Ba5Bi3 in P63/mcm, face: (0 0 1) by r2SCAN+rVV10, with faces that a learned potential relaxed and DFT didn't => formation energy of a 5 nm particle, from slabs that a learned potential relaxed and DFT didn't -0.971 eV per atom